DFT results

compound  space group  system  method  remark  me* [m0]
MgZn3Se4  Cm  -  GGA-PBEsol  -  0.11
yttrium aluminum nitride (Y3Al5N8)  Cm, monoclinic  -  GGA-PBEsol  -  0.29
SnSi4C5  R3m  -1.6% uniaxial strain along [0001]  GFN1-xTB (tight binding)  -  0.62
GeCO4  F-43m, cubic  -  GGA-PBE  -  0.53
ZrGeSiO6  P2  -  SCAN  -  0.68
Sb2O3  Fd-3m  -0.5% biaxial strain in the (001) plane  rev-vdW-DF2  -  0.56
Li12TeMoN8  P-4m2, tetragonal  -  GGA-PBEsol  doubtful  0.80
Sn3S4Se2  Cm, monoclinic  biaxial ε∥ = -2.25%, (001) plane  r2SCAN+D3(BJ)  doubtful  0.39